Simulation summary

FeCeGe<sub>3</sub> (space group #107), +2% uniaxial strain along [001] / rSCAN / cell volume per atom 18.1 Å3/atom
Sr<sub>2</sub>SeH<sub>2</sub> (space group #139), +6.75% shear strain between [110] and [001] / LDA / E<sub>strained</sub> − E<sub>unstrained</sub> 5.962 meV/atom / tangential stress 1.550 GPa
CsK2ScP2O8 (space group P-3m1), +1.2% uniaxial strain along [11-20] / HSE06 / calculated E<sub>g</sub>^dir 6.216 eV / E<sub>strained</sub> − E<sub>unstrained</sub> 0.852 meV/atom / σ<sub>uniaxial</sub> (tensile > 0) 1.528 GPa
Ag<sub>2</sub>CuSr<sub>3</sub>As<sub>3</sub> (space group #155), -3% biaxial strain in the (10-10) plane, other dimensions held / HSE12s / calculated VBM–CBM gap 0.00 eV
Al7PAs5Sb (space group R3m) / r²SCAN / volumetric mass density 3.630 g/cm^3 / average nearest-neighbor distance 2.454 Å / unit cell dimension a 4.043 Å / average distance from the Al site to its 4 nearest neighbors 2.479 Å
Al<sub>3</sub>ZnTi<sub>3</sub>Si<sub>2</sub> (space group #189), on the lattice of Sc3ZnAl3Si2 / mTASK / electronic DOS in a window of about ±0.2 eV centered on the Fermi energy 0.449 states/eV per atom / spin polarization near E<sub>F</sub> 26.03 % / largest on-site spin moment 1.302 μ_B
GaAl3N4 (space group P-43m), +0.75% biaxial strain in the (111) plane / r²SCAN / unit cell dimension a 4.419 Å / volumetric mass density 3.978 g/cm^3 / average nearest-neighbor distance 1.901 Å / shortest N–X distance (X in the first shell) 1.893 Å / first-shell N bond distance (max.) 1.961 Å / relative change in the (111) interplanar spacing -0.273 %
Ti<sub>2</sub>SiC MAX phase / r²SCAN+SOC / electronic DOS in a window of about ±0.2 eV centered on the Fermi energy 0.379 states/eV per atom
In<sub>2</sub>Te (space group #166), at 8 GPa / r²SCAN / lowest zone-centre optic mode frequency (negative when imaginary) 60.63 cm^-1
MgZn3Se2Te2 (space group P3m1), -2.4% biaxial strain in the (0001) plane / GW (G0W0 from r²SCAN) / calculated E<sub>g</sub>^dir 1.977 eV
CdLi<sub>2</sub>GeSe<sub>2</sub>Te<sub>2</sub> (space group #42), +2% biaxial strain in the (010) plane / PBEsol / E<sub>strained</sub> − E<sub>unstrained</sub> 3.778 meV/atom / average in-plane stress (tensile positive) 1.108 GPa
CsNaO (space group P4/nmm) / SevenNet-l3i5+D3(BJ) (machine-learned potential) / formation energy from the elements -1.21 eV/atom
P (space group P2/m), +1% uniaxial strain along [010] / HSE06+D3(BJ) / lowest zone-centre optic mode frequency (negative when imaginary) 144.5 cm^-1
Sn<sub>2</sub>AuInCu<sub>2</sub> (space group #115) / PBEsol / formation energy from the elements -0.04 eV/atom
PtLi<sub>5</sub> (space group #189) / vdW-DF3-opt2 / formation energy from the elements -0.28 eV/atom
PtPd<sub>2</sub>Te<sub>3</sub>Se<sub>3</sub> (space group #146) / WC / calculated VBM–CBM gap 0.00 eV